Al2 Ti1 (Cmmm), vanadium substitutional on Al (site 1 of 3), on 1 of 24 sublattice sites
functional: DFT-HSE06
remark: doubtful
net spin magnetic moment per cell: 1.659 Bohr magnetons

wolframite-type MgWO4 (P2/c), Bi substituting for W, 1 in 8
functional: DFT-PBEsol
net spin magnetic moment per cell: 1 Bohr magnetons
highest spin magnetic moment among all atomic sites: 0.244 Bohr magnetons

Ge3Si5 (I-42m), neutral Si vacancy (next to 3 Ge and 1 Si), 64-atom cell
functional: DFT (LDA)
remark: doubtful: the moment doesn't fit the electron count, so bands are partly filled on this k-mesh
net spin magnetic moment per cell: 0.694 Bohr magnetons
highest spin magnetic moment among all atomic sites: 0.141 Bohr magnetons

Ba1 O8 Ru2 (P-1), N substitutional on O (site 3 of 3), on 1 of 24 sublattice sites
functional: DFT-HSE06
net spin magnetic moment per cell: 5 Bohr magnetons
highest spin magnetic moment among all atomic sites: 0.538 Bohr magnetons

C2 Co3 O10 Se2 (C2/m), Fe substitutional on Co (site 1 of 2), on 1 of 6 sublattice sites
functional: DFT-PBEsol
net spin magnetic moment per cell: 19 Bohr magnetons
highest spin magnetic moment among all atomic sites: 3.564 Bohr magnetons

chalcopyrite CdGeP2, Fe substitutional on Cd, on 1 of 8 sublattice sites
functional: r²SCAN+rVV10
net spin magnetic moment per cell: 4 Bohr magnetons
highest spin magnetic moment among all atomic sites: 3.253 Bohr magnetons

Cr1 Ir1 Ti2 (P4/mmm), Mn substitutional on Cr, 25% Mn substitution
functional: HSEsol
remark: doubtful
net spin magnetic moment per cell: 2.608 Bohr magnetons
highest spin magnetic moment among all atomic sites: 2.017 Bohr magnetons

Ba4 O10 Zr3 (I4/mmm), P substitutional on O (site 3 of 4), on 1 of 20 sublattice sites
functional: DFT-r2SCAN
remark: doubtful
net spin magnetic moment per cell: 0.333 Bohr magnetons
highest spin magnetic moment among all atomic sites: 0.201 Bohr magnetons

Al2 Co1 Ni3 (P4mm), neutral Al on the Ni site (site 1 of 3), calculated in a cell of 24 atoms
functional: DFT-PBEsol
remark: doubtful
net spin magnetic moment per cell: 1.931 Bohr magnetons

S3 Zr1 (P2_1/m), Co substitutional on S (site 1 of 3), on 1 of 24 sublattice sites
functional: vdW-DF-C09
net spin magnetic moment per cell: 1 Bohr magnetons
highest spin magnetic moment among all atomic sites: 0.984 Bohr magnetons

Au1 Cl2 Cs4 H1 (P2/m), Se substitutional on Cl (site 1 of 2), on 1 of 8 sublattice sites
functional: DFT (LDA)
net spin magnetic moment per cell: 1 Bohr magnetons

MgCu2O4 (Imma), N substituting for O (next to 2 Cu and 2 Mg), 6.25% N
functional: DFT-HSE06
remark: doubtful
net spin magnetic moment per cell: 9.111 Bohr magnetons